Calculated properties

- zinc-blende GaP in F-43m, Ti on Ga's site, net spin 0 μB at charge +1 and 1 μB at charge 0: HSE06 hybrid DFT transition level ε(+/0) measured from the VBM 0.57 eV, transition level ε(+/0) measured down from the CBM 1.69 eV [observed: GaP (F-43m): defect level above the valence band 1 eV (for Ti, donor, Ti3+/Ti4+, Ga site, capacitance spectroscopy)]
- a-Ga-Zn-O (cation ratio Ga:Zn = 1:5), O atom (bonded to 3 Zn; to 4 Zn without the defect; 3.25 Å from the defect) at interstitial H (charge +1; as a hydroxyl; nearest metals Zn at 2.4 Å, Ga at 2.5 Å, Zn at 2.6 Å, Zn at 2.6 Å and Zn at 2.8 Å): r2SCAN meta-GGA (remark: not checked against measurements; a learned potential made the glass; includes a lasting rearrangement of the glass; without the cell's charged background, about 0.2 eV higher per unit of positive charge; with the core hole its sign may differ) ΔEB(O 1s, initial state) with respect to the pristine-film O average -0.86 eV, initial-state contribution to the O 1s binding energy shift, referenced to the same atom with no defect present -0.60 eV
- (2×1)-reconstructed Si0.5Ge0.5(100) surface with each dimer atom terminated by one hydrogen atom, etch step (*Ge)(*Si)GeF2 + HF(g) + H2O(g) → (*Si)GeF3 + *GeH + H2O(g) (HF breaking the Ge-Ge back bond, with H2O as the proton's relay; once the site has reacted with 1 HF), at the Ge whose 2.42 Å bond ruptures, initially bound to F at 1.75 and 1.77 Å, Si at 2.39 Å and Ge at 2.42 Å, lateral cell area 1.22 nm²: HSE06-D3(BJ)//r2SCAN+rVV10 (remark: its k-points omit Γ, so the gap may be too wide; one random arrangement of the alloy) slab LUMO energy vs. vacuum after reaction, with any gas-phase product removed -3.67 eV
- bare α-Al2O3(1-102) slab, etch step SF4(g) → F (on 1 Al) + SF3 (on 1 O) (SF4 breaking its S-F bond), in-plane cell area of 1.22 nm²: r2SCAN+rVV10 (remark: charges from the smooth valence density) total QTAIM charge of the gas-derived atoms with the reaction products adsorbed -0.33 e
- hydroxylated β-Ga2O3(010), with 5.8 terminal OH and 5.8 bridging OH per nm², C atom (in C4H10Ga; bonded to 3 H and C; C-C 1.53 Å) of the adsorbed product of the step O-H* + GaEt3 → O-GaEt2* + C2H6, coverage 0.73 per nm²: r2SCAN ΔSCF on r2SCAN+rVV10 geometries (remark: its lab check passed, but had no case like this; the product may have lower forms) binding energy Eb of the carbon 1s level with respect to the vacuum level of the surface without adsorbates (calibrated to one measured line) 289.88 eV
- vapor-phase conversion of RuH(O)F3 and BH3 into RuH2(O)F2 and BH2F by exchange of ligands: ωB97X-D3(BJ) (remark: a species has a lower, rearranged form) r(Ru–H) for the bond formed in the first product 1.57 Å, Mayer bond order of the new Ru-H bond in the first product 0.88, first product's Hirshfeld charge on ruthenium 0.75 e
- amorphous In-Ga oxide (In:Ga = 2:1), O atom (bonded to 2 In and 1 Ga; 3.65 Å from the defect) at an O vacancy (charge 0; the missing O was bonded to 2 In and 1 Ga; nearest metals In at 1.9 Å, In at 2.1 Å, Ga at 2.2 Å, In at 3.6 Å and In at 3.6 Å): r2SCAN meta-GGA (remark: not checked against measurements; a learned potential made the glass; it may ionize in a larger cell; with the core hole its sign may differ) ΔEB(O 1s, initial state) with respect to the pristine-film O average -0.18 eV, initial-state contribution to the O 1s binding energy shift, referenced to the same atom with no defect present -0.08 eV
- short-circuited W(110)/HfO2(001)/W(110) capacitor with a polar Pca2_1 film, 8 cation planes thick, bcc W strained to fit the film, abrupt single-domain model, polarization counted from cubic fluorite, with 1 O added for each outermost cation at its top interface, polarized toward the top interface: RPBE on r2SCAN+rVV10 geometries (remark: not checked against measurements) out-of-plane internal field E_int in the film (positive if parallel to the polarization) 0.1 MV/cm
- ligand-transfer intermediate in the gas-phase reaction PtHCl(CO)2 + SiH4 → PtH2(CO)2 + SiH3Cl, spin singlet, Pt-Cl retained and Pt-H formed, other reacting bonds absent: PBE0-D3(BJ)//ωB97X-D3(BJ) (remark: not checked against measurements) H_rel (298 K, separated reactants as zero) -2.3 kJ mol⁻¹
- a-In–Ga–Zn–O with cation ratio In:Ga:Zn = 1:1:4, O atom (bonded to 1 In and 3 Zn; to 2 In and 2 Zn without the defect; 3.55 Å from the defect) at interstitial H (charge -1; as a hydroxyl; nearest metals Ga at 2.4 Å, Ga at 2.6 Å, Ga at 2.6 Å, Zn at 2.7 Å and Zn at 2.8 Å): r2SCAN meta-GGA (remark: such values missed their lab check; a learned potential made the glass; it may ionize in a larger cell; metals trap two of the electrons, and in HSE06 such forms are almost never as stable as charge +1; includes a lasting rearrangement of the glass) ¹⁷O quadrupolar coupling constant C_Q -2.25 MHz, quadrupolar asymmetry parameter ηQ 0.65
- α-cristobalite SiO2 (101) slab, NH2 coverage 4.9 nm⁻², etch step (*O)2Si(OH)2 + H2O(g) + H2O(g) → (*O)Si(OH)3 + *OH + H2O(g) (H2O breaking the Si-O back bond, with a second H2O as the proton's relay; once the site has reacted with 1 H2O), in-plane cell area of 1.63 nm²: HSE06-D3(BJ)//r2SCAN+rVV10 with a CCSD(T) cluster correction (remark: r2SCAN+rVV10 missed its lab check on barriers; a higher saddle may lie on the way; a lower path may exist; the surface is metastable, as it has a lower form) Ea (from the adsorbed state) 1.22 eV, relative TS energy (separated reactants = 0) 0.20 eV, activation energy of the reverse reaction starting from the adsorbed products 0.71 eV
- bare (-111) surface of monoclinic ZrO2, C atom (bonded to 2 O, and to O and Zr of the surface) of intact adsorbed CO2, at a coverage of 0.75/nm²: PBEsol ΔSCF on r2SCAN+rVV10 geometries (remark: its lab check passed, but had no case like this; less sure, as electrons probably drifted into a level that the hole pulls down) binding energy Eb of the carbon 1s level with respect to the vacuum level of the surface without adsorbates (calibrated to one measured line) 294.36 eV
- the aqueous cleavage of the Si-Cl bond of Si(SiH3)3-Cl (a cluster model of silicon after a halogen's etch) by HF2⁻, 2 further explicit waters, etchant at 1 mol/L, associative path: B3LYP-D4/C-PCM (remark: this method missed its lab check; rough, as its top isn't a saddle) ΔG at 25 °C from the lower to the upper of the two points defining the ωB97M-V barrier 29.5 kJ mol⁻¹
- Ge-doped AlSb (F-43m, 6.25% of Sb sites substituted, 1.1×10²¹ cm⁻³), periodically arranged neutral impurities, cell dimensions from r2SCAN+rVV10 for the undoped crystal, no spin-orbit interaction: LAK on r2SCAN geometries (remark: the same calculation in HSE06 missed its lab check) hole conductivity effective mass 0.445 m_0, bare plasma energy 1.82 eV
- dissociation of adsorbed AlH(CH3)2 into adsorbed AlH(CH3) and CH3 on the Al/Ni-terminated NiAl(110) surface bearing 3.2 CH2CHCH2 per nm², A = 0.94 nm²: r2SCAN+rVV10//rev-vdW-DF2 (remark: the same calculation in rev-vdW-DF2 missed its lab check on clean surfaces' barriers; the saddle has no imaginary mode on a rigid slab) intrinsic activation energy of the surface step, from the adsorbed reactant 0.43 eV, Ea of the reverse step, with the products adsorbed apart as the reference 0.34 eV, transition-state level on the energy profile, with the gas-phase reactant as zero -1.65 eV, change in apparent activation energy relative to the clean surface, both measured from the gas phase 0.12 eV
- a-In-Zn-O (cation ratio In:Zn = 1:5), O atom (of a hydroxyl; neighbours Zn at 1.99 Å (which has 5 O), Zn at 2.03 Å (4 O), Zn at 2.15 Å (5 O); H at 0.967 Å; 0.97 Å from the defect) at interstitial H (charge +1; as a hydroxyl; nearest metals Zn at 2.2 Å, Zn at 2.3 Å, Zn at 2.5 Å, Zn at 2.8 Å and Zn at 2.9 Å), broadening of 1 eV, energy axis shifted so the ZnO peak matches experiment: LAK with a full core hole on r2SCAN geometries (remark: not checked against measurements; a learned potential made the glass) maximum cross-section σ_max of the 1st of 5 O K-edge absorption peaks 0.60 Mb, peak absorption cross section at the oxygen K edge (2nd peak out of 5) 0.83 Mb, O K-edge XAS peak height (absolute cross section, 3rd of 5 peaks) 1.12 Mb, O K-edge absorption cross section at the 4th of 5 peaks 0.60 Mb, O K-edge absorption cross section at the 5th of 5 peaks 0.47 Mb
- SiO2/4H-SiC(11-20) interface, Si atom (bonded to 1 H at 1.46 Å, 2 O at 1.63 to 1.64 Å and 1 C at 1.88 Å; 1.7 Å from the defect's centre; 0.7 Å into the amorphous SiO2 from the interface) at an O vacancy (charge +2; 1.7 Å into the amorphous SiO2 from the interface) in a stack: PBEsol ΔSCF on HSE06 geometries (remark: atoms' shifts narrowly missed their lab check; one small model of the interface; a bond of the stack has broken; a final state kept from drawing electrons into an empty level; the frozen core made Si's shifts 12% too large in test molecules) Si 2p core-level shift relative to the same atom in the defect-free structure 0.45 eV, initial-state contribution to the Si 2p core-level shift relative to the same atom without the defect 0.55 eV, ΔEB^final(Si 2p), screening term only, vs. the same atom without the defect -0.10 eV
- a-In-Ga-O (cation ratio In:Ga = 1:5), In atom (with a share of the trapped electrons; neighbours O at 2.09, 2.18, 2.23 and 2.42 Å; nearest metal Ga at 2.58 Å; 3.24 Å from the defect) at an O vacancy holding one H (charge -1; as H on metal; the missing O was bonded to 3 Ga; nearest metals Ga at 1.7 Å, Ga at 1.8 Å, Ga at 2.2 Å, In at 3.2 Å and Ga at 3.4 Å): HSE06 ΔSCF on r2SCAN geometries (remark: not checked against measurements; a learned potential made the glass; metals trap two of the electrons, and in HSE06 such forms are almost never as stable as charge +1; without the cell's charged background, about 0.2 eV higher per unit of positive charge) core-electron binding energy shift ΔCEBE of In 3d from the In mean in the defect-free film -0.32 eV
- surface step HfCl* + H* → Hf* + HCl* on a HfN(100) surface terminated by both Hf and N: r2SCAN+rVV10//rev-vdW-DF2 (remark: the same calculation in rev-vdW-DF2 missed its lab check; freeing the products takes more than this barrier; a lower minimum lies just before the saddle; only an estimate, as no saddle converged; a reactant or product has no intact minimum) energy barrier measured from the isolated adsorbed reactants 3.69 eV
- aqueous [Ce(C2H5O7P2)(H2O)6] complex, dodecahedral, doublet, ligand bound by 2 phosphoryl O, protonated at alcohol O and phosphoryl O; ligand, in any protonation state: 1-hydroxyethane-1,1-diphosphonate: B3LYP-D4/C-PCM with 12 explicit outer waters mean cerium–phosphoryl oxygen bond length 2.401 Å, mean cerium–oxygen distance for inner-sphere water ligands 2.623 Å, total number of HBs donated to the outer solvating waters 9, H-bond count with outer waters (solute as acceptor) 9
- a-In–Ga–Zn–O with cation ratio In:Ga:Zn = 1:1:2, In atom (neighbours O at 2.09, 2.11, 2.16, 2.20 and 2.21 Å; nearest metal In at 3.03 Å; 6.34 Å from the defect) at an O vacancy with one H 3.1 Å away (charge 0; as H on metal; the missing O was bonded to 2 Ga and 1 Zn; the metals nearest to the vacant site are In at 1.9 Å, Zn at 2.2 Å, Ga at 2.7 Å, In at 3.0 Å and Ga at 3.1 Å): r2SCAN meta-GGA (remark: a learned potential made the glass; it may ionize in a larger cell; this form is never the stable one in HSE06) spin-up minus spin-down s-electron count in the atomic PAW sphere 0.002 electrons, l = 1 projected spin population in the atom's PAW augmentation sphere 0.000 electrons, local d spin magnetization in the PAW sphere 0.000 electrons
- transition state of the gas-phase ligand exchange AlH(CH3CH(CH3)O)(CH3) + SiH4 → AlH2(CH3CH(CH3)O) + SiH3CH3, singlet pathway: ωB97X-D3(BJ) interatomic distance R(Al-C) of the cleaving bond 2.08 Å, Mayer bond order of the breaking Al–C bond 0.62, interatomic distance R(Si-H) of the cleaving bond 1.68 Å, Mayer bond order of the breaking Si–H bond 0.45, d(Al–H) of the forming bond 1.67 Å, Mayer bond order (MBO) of the Al–H bond being formed 0.45
- Mg-Sn co-doped wurtzite GaN with 25% Mg and 25% Sn on the cation sites, unstressed, one Ga24Mg12Sn12N48 SQS, uniform polarity inversion across the flat-layer hexagonal state: HSE06 on r2SCAN+rVV10 geometries calculated band gap (at the transition state) 1.40 eV
- the reaction RhCl(CO)2* + BH2* → Rh(CO)2* + BH2Cl* on Rh(100): harmonic transition-state theory on RPBE//rev-vdW-DF2 (remark: only an estimate, as no saddle converged; further bonds break past the saddle) log10 k_fwd (s⁻¹ per site, unit coverages) at 200 °C 1.3, log10 k_fwd (s⁻¹ per site, unit coverages) at 300 °C 3.4, log10 k_fwd (s⁻¹ per site, unit coverages) at 400 °C 4.8, lg(k_rev/s⁻¹) at 300 °C, site-normalised, unit coverages 10.0